DFT results

## K3Cl2Br (space group P-6m2), neutral K vacancy (next to 6 Cl), 24-atom cell
PBE results
total spin moment m_s of the cell: 0.911 μ_B
largest single-site spin moment (m_max): 0.142 μ_B